First-principles data

At the r²SCAN level, Rb<sub>2</sub>BaThSe<sub>4</sub> (P2/m) shows a formation energy per atom of -1.97 eV/atom.

According to r²SCAN, HfZrAg<sub>2</sub>Cu<sub>2</sub>Al<sub>2</sub> (P-4m2) has a formation energy per atom of -0.21 eV/atom.

At the r²SCAN level, InGaAl2Sb3As (Cm) shows a formation energy per atom of -0.02 eV/atom.

At the HSE level, Y<sub>3</sub>Ru<sub>2</sub>In (P4/mmm) shows a formation energy per atom of -0.55 eV/atom.

According to GGA-PBEsol, Au<sub>3</sub>Ag<sub>2</sub> (I4/mmm) has a formation energy per atom of -0.05 eV/atom.

According to r²SCAN, Hg<sub>5</sub>SSe<sub>4</sub> (I-4) has a formation energy per atom of -0.25 eV/atom.

At the GGA-PBEsol level, V<sub>5</sub>Cr<sub>3</sub> (R32) shows a formation energy per atom of 0.05 eV/atom.

At the GGA-PBEsol level, BeZn4SeTe4 (Imm2) shows a formation energy per atom of -0.42 eV/atom.

According to LDA, Cs<sub>3</sub>Au<sub>2</sub>Br (Immm) has a formation energy per atom of -0.73 eV/atom.

According to rev-vdW-DF2, SrHg<sub>2</sub>Ge<sub>2</sub> (I4/mmm) has a formation energy per atom of -0.23 eV/atom.

According to HSE, Sc<sub>2</sub>TaNbSe<sub>8</sub> (C2) has a formation energy per atom of -1.11 eV/atom.

According to GGA-PBEsol, TaIrCu (Cmcm) has a formation energy per atom of -0.38 eV/atom.

According to r2SCAN+SOC, Zr<sub>3</sub>N (P6<sub>3</sub>22) has a formation energy per atom of -1.05 eV/atom.

At the HSE level, Zr6Cr3Ir2Pt (Cmmm) (remark: doubtful) shows a formation energy per atom of -0.38 eV/atom.

At the HSE level, W<sub>4</sub>Ru (I4/m) (remark: doubtful: it includes the strain energy of another functional's geometry) shows a formation energy per atom of 0.14 eV/atom.

According to r²SCAN, HgCd3Te4 (Pmm2) has a formation energy per atom of -0.47 eV/atom.

According to WC, Sc4Au6CuAg (I4mm) (remark: doubtful: it includes the strain energy of another functional's geometry) has a formation energy per atom of -0.70 eV/atom.

At the mBEEF level, CaLaIr<sub>2</sub> (Fm-3m) shows a formation energy per atom of -0.25 eV/atom.

At the WC level, Ga4PAs2Sb (I-42m) shows a formation energy per atom of -0.28 eV/atom.

According to LDA, TiMoPtNi (Pmmm) has a formation energy per atom of -0.45 eV/atom.

At the LDA level, SbB3O6 (C2) shows a formation energy per atom of -2.45 eV/atom.

According to r²SCAN, Sc<sub>3</sub>Ru<sub>2</sub>Ga (P4/mmm) has a formation energy per atom of -0.70 eV/atom.

At the PET-OMAD-S (machine-learned potential) level, SnGeC<sub>4</sub> (P3m1) shows a formation energy per atom of 0.99 eV/atom.

At the OFR2 level, InGa<sub>3</sub>N<sub>4</sub> (P-4m2) shows a formation energy per atom of -0.51 eV/atom.

According to r2SCAN+rVV10, LiCo<sub>2</sub>P<sub>2</sub> (I4/mmm) has a formation energy per atom of -0.63 eV/atom.

According to r²SCAN, CsRbPb2F6 (Pm) has a formation energy per atom of -2.66 eV/atom.

According to PET-MAD-S 1.6 (machine-learned potential), AgMgSn (I4mm) has a formation energy per atom of -0.05 eV/atom.

At the PET-OMAD-S (machine-learned potential) level, NbPd<sub>2</sub>Al<sub>3</sub> (P4/mmm) shows a formation energy per atom of -0.68 eV/atom.

At the r²SCAN level, Co<sub>4</sub>HfTiSi<sub>4</sub> (Cmmm) shows a formation energy per atom of -0.63 eV/atom.

According to HSE, Sr<sub>2</sub>AlNbO<sub>6</sub> (P4/mmm) has a formation energy per atom of -3.05 eV/atom.

According to GGA-PBEsol, Re2N (P63/mmc) has a formation energy per atom of -0.11 eV/atom. Experiment gives Re2N (phase not stated) a formation enthalpy of 4.1 kJ/mol (298 K).

According to PET-OMAD-S (machine-learned potential), Ag2CdGeS2Se2 (Fmm2) has a formation energy per atom of -0.30 eV/atom.